* Ba-Ca-Mg-Bi compound BaCaMg2Bi4 (Imma, orthorhombic): LDA (remark: doubtful: it includes the strain energy of another functional's geometry) mixing enthalpy with respect to P4/nmm BaMgBi2 and P4/nmm CaMgBi2 17.43 meV atom⁻¹
* Ba-Ca-Mg-Bi compound BaCa3Mg4Bi8 (I4mm, tetragonal): HSE (remark: doubtful: it includes the strain energy of another functional's geometry) mixing enthalpy with respect to P4/nmm BaMgBi2 and P4/nmm CaMgBi2 -0.491 meV atom⁻¹